Task: estimate the r2SCAN meta-GGA result for heavily titanium-doped GaN (P63mc, 2.78% of the gallium replaced, 1.2×10²¹ dopant atoms/cm³) (periodic neutral dopants, r2SCAN lattice of the undoped material, dopant site symmetry m, SOC not included) (remark: not checked against measurements; another form is close in energy, and other methods may prefer it; dopant states pin the Fermi level, so the carrier count is an estimate).
Answer: Ti-projected weight of the conduction-band edge 0.4 % and exchange splitting of the conduction band minimum (minority minus majority spin) 0.008 eV